Within HSE06, with the vacuum from r²SCAN, the (112̄0) face of AlScLa₂O₆ [R3̄] (against: InP) is found to have an ionization energy (HSE06) of 7.10 eV and an EA (HSE06) of 1.04 eV.
Within HSE06, with the vacuum from r²SCAN+rVV10, the (011̄2) face of MgPbF₆ [R3̄] is found to have an ionization energy (HSE06) of 12.30 eV and a depth of the HSE06 conduction band edge below the vacuum level at the most stable surface of 6.87 eV.
Within HSE06, with the vacuum from r²SCAN+rVV10, the (001) face of ThTe₃ [P2₁/m] is found to have an ionization energy (HSE06) of 5.88 eV and an EA (HSE06) of 4.88 eV.
The (010) face of Cd₂GeO₄ [Pna2₁] was studied in HSE06, with the vacuum from r²SCAN, where its ionization energy (HSE06) equals 8.63 eV and its EA (HSE06) equals 6.11 eV.